Simulation summary

AuGaSeTe (R3m)
functional: rVV10
density of states within about 0.2 eV of the Fermi energy: 0.202 states/eV per atom
mean carrier speed at the Fermi energy: 3.990 10⁵ m/s

zinc tin nitride (ZnSnN2) (P-6m2)
functional: DFT-PBE
lattice parameter a: 3.667 angstrom
c-axis lattice parameter: 4.524 angstrom
density: 6.684 g/cm^3
average nearest-neighbor distance ⟨dNN⟩: 2.117 angstrom
shortest nearest-neighbor distance: 2.117 angstrom

WMoS2Se2 (Pm)
functional: GFN1-xTB (tight binding)
bulk elastic modulus: 54 GPa

Sn4S7Te (P3m1), Al substituting for Sn (site 4 of 4), 6.25% Al
functional: r²SCAN+D3(BJ)
density of states within about 0.4 eV of the Fermi energy: 0.199 states/eV per atom

WMoS2Te2 (Cm)
functional: HSE06@PBE
calculated electronic band gap: 1.00 eV

NaPtInPb (F-43m), (110) surface, 9.7 Å film
functional: DFT-PBEsol
density of states within about 0.2 eV of the Fermi energy: 0.323 states/eV per atom

Ge2SiC (P3m1), (11-20) surface plane, 8.8 Å thin film
functional: DFT-PBEsol
E_vac − EF: 4.58 eV

PbSnSSe (P3m1), (11-20) surface, 6.2 Å film
functional: DFT-PBEsol
VBM depth below vacuum: 4.85 eV